DFT results

* amorphous gallium-zinc oxide (1:2 Ga:Zn), O atom (bonded to 1 Ga and 3 Zn; 3.11 Å from the defect) at interstitial H (charge +1; as a hydroxyl; nearest metals Ga at 2.4 Å, Zn at 2.5 Å, Zn at 2.5 Å, Zn at 2.7 Å and Zn at 2.7 Å): DFT-r2SCAN (remark: such values missed their lab check; a learned potential made the glass; includes a lasting rearrangement of the glass) ¹⁷O quadrupole coupling C_Q (eQV_zz/h) -3.00 MHz, EFG asymmetry parameter η 0.14
* amorphous indium-gallium oxide (1:2 In:Ga), O atom (bonded to 3 Ga; 3.20 Å from the defect) at interstitial H (charge -1; as a hydroxyl; nearest metals Ga at 2.5 Å, Ga at 2.5 Å, Ga at 2.5 Å, Ga at 2.6 Å and In at 2.8 Å): DFT-r2SCAN (remark: such values missed their lab check; a learned potential made the glass; metals trap two of the electrons, and in HSE06 such forms are almost never as stable as charge +1; includes a lasting rearrangement of the glass) ¹⁷O quadrupole coupling C_Q (eQV_zz/h) 7.05 MHz, EFG asymmetry parameter η 0.45
* amorphous multicomponent oxide with In, Ga and Zn cations in a mole ratio of 1:4:1, O atom (bonded to 3 Ga; 2.70 Å from the defect) at interstitial H (charge -1; as a hydroxyl; nearest metals Ga at 2.5 Å, Ga at 2.5 Å, Ga at 2.7 Å, Ga at 2.9 Å and Zn at 2.9 Å): DFT-r2SCAN (remark: such values missed their lab check; a learned potential made the glass; metals trap two of the electrons, and in HSE06 such forms are almost never as stable as charge +1; includes a lasting rearrangement of the glass) ¹⁷O quadrupole coupling C_Q (eQV_zz/h) 4.14 MHz, EFG asymmetry parameter η 0.53
* amorphous multicomponent oxide with In, Ga and Zn cations in a mole ratio of 2:1:3, O atom (bonded to 4 Zn; 3.42 Å from the defect) at an O vacancy (charge 0; the missing O was bonded to 2 In and 2 Zn; nearest metals In at 1.3 Å, Zn at 2.1 Å, In at 2.4 Å, Zn at 3.1 Å and Zn at 3.1 Å): HSE06 on r²SCAN geometries (remark: such values missed their lab check; a learned potential made the glass) ¹⁷O quadrupole coupling C_Q (eQV_zz/h) 2.43 MHz